DFT results

cubic AgRbCsAsCl₆ in F4̄3m, #216, on the lattice of CsRbAgSbCl6 by r2SCAN → mean nearest-neighbour distance 2.809 Å, ⟨dNN⟩ (As site, 6-fold coordination) 2.539 Å